Formula, Symmetry, Method, Cell volume per atom [Å^3/atom]
orthorhombic Cu2Pt, Immm, PET-OMAD-S (machine-learned potential), 13